First-principles data

Compound; Symmetry; Functional; Crystallographic density D_x [g/cm³]; Average nearest-neighbor distance [Å]; Unit-cell parameter a [Å]; Cell length b [Å]; Unit cell dimension c [Å]; Cell angle beta (conventional cell) [°]
monoclinic PdGeS2Se; C2/m; r2SCAN+rVV10; 4.772; 2.284; 14.32; 3.502; 9.366; 107.4